Computed values

| compound | case | method | IAO net charge q(Pb) [e] | mean intrinsic atomic orbital charge per acetate ligand [e] | IAO-derived charge of the aquo ligand [e] | intrinsic atomic orbital (IAO) charge of the most positive hydrogen [e] |
|---|---|---|---|---|---|---|
| aqueous-phase [Pb(C₂H₃O₂)₂(H₂O)] | roughly square pyramidal, singlet, ligand bound by 4 carboxyl O; ligand, in any protonation state: acetate | ωB97M-V/SMD//B3LYP-D4 with no outer waters | 1.27 | -0.69 | 0.11 | 0.424 |